When ordered WS$_{1.5}$Se$_{0.5}$ (R3m, rhombohedral) is calculated with PET-MAD-S 1.6+D3(BJ) (machine-learned potential), the average volume per atom is 19 Å3/atom.